{"formula": "wurtzite AlP(112̄0)", "case": "11.7-Å-thick slab", "xc": "DFT (PBE)", "mean nearest-neighbor separation [angstrom]": 2.349, "height difference between the highest and lowest nuclei in the film [angstrom]": 10.04, "closest atom–atom distance [angstrom]": 2.309}
{"formula": "AlBAs₂(112̄0)", "sg": "R3m", "case": "7.4-Å-thick slab", "xc": "DFT (PBE)", "mean nearest-neighbor separation [angstrom]": 2.165, "height difference between the highest and lowest nuclei in the film [angstrom]": 6.585, "closest atom–atom distance [angstrom]": 2.061}